Calculated properties

Q: What does HSE06 hybrid DFT give for Ni5Pd(11-20) surface (#187) (thickness t = 7.6 Å)?
A: The density of states N(E) averaged over approximately E_F ± 0.2 eV is 0.224 states/eV per atom, the spin polarization P close to the Fermi level is -3.63 % and the largest local spin magnetic moment μ_spin is 1.089 μ_B.

Task: estimate the HSE06 hybrid DFT result for Ni2LaGeN (#63).
Answer: density of states N(E) averaged over approximately E_F ± 0.2 eV 0.332 states/eV per atom

Q: What does r2SCAN+D3(BJ)+SOC give for CuTiHf(110) surface (#107) (thickness t = 8.6 Å)?
A: The density of states N(E) averaged over approximately E_F ± 0.2 eV is 1.189 states/eV per atom.

Q: What does rMS-RPBEl give for SrZrPI (R3m)?
A: The density of states N(E) averaged over approximately E_F ± 0.2 eV is 0.360 states/eV per atom and the ⟨v_F⟩ is 1.601 10⁵ m/s.

Task: estimate the DFT (PBEsol) result for VNb2HfN4(11-20) surface (#156) (thickness t = 7.4 Å).
Answer: density of states N(E) averaged over approximately E_F ± 0.2 eV 0.593 states/eV per atom, spin polarization P close to the Fermi level -7.87 % and largest local spin magnetic moment μ_spin 0.859 μ_B

Q: What does r2SCAN meta-GGA give for AlAg(001) surface (#59) (thickness t = 18.9 Å) (remark: doubtful)?
A: The density of states N(E) averaged over approximately E_F ± 0.2 eV is 0.341 states/eV per atom.

Q: What does DFT (PBEsol) give for Sn2Au2CuAg(010) surface (#67) (thickness t = 6.6 Å) (remark: doubtful)?
A: The density of states N(E) averaged over approximately E_F ± 0.2 eV is 0.317 states/eV per atom.

Task: estimate the HSE12 result for W4VNb5 (#123).
Answer: density of states N(E) averaged over approximately E_F ± 0.2 eV 0.718 states/eV per atom

Task: estimate the r2SCAN+SOC result for WP2(100) surface (#36) (thickness t = 7.9 Å).
Answer: density of states N(E) averaged over approximately E_F ± 0.2 eV 0.681 states/eV per atom

Q: What does DFT (PBEsol) give for AlMoTi2(110) surface (#123) (thickness t = 11.4 Å)?
A: The density of states N(E) averaged over approximately E_F ± 0.2 eV is 0.988 states/eV per atom.

Task: estimate the HSE06 hybrid DFT result for TaTiB3(001) surface (#63) (thickness t = 7.7 Å).
Answer: density of states N(E) averaged over approximately E_F ± 0.2 eV 0.290 states/eV per atom

Q: What does r2SCAN meta-GGA give for Cu2Ba3O5 (#71)?
A: The density of states N(E) averaged over approximately E_F ± 0.2 eV is 0.208 states/eV per atom.